DFT results

Ag$_2$CdSiS$_2$Se$_2$ (space group Fmm2, No. 42) was studied in r²SCAN, where its a-axis length equals 7.944 Å, its length of lattice vector b equals 8.165 Å, its c equals 11.81 Å, its ρ equals 5.014 g cm⁻³ and its average nearest-neighbor distance ⟨d$_{NN}$⟩ equals 2.334 Å.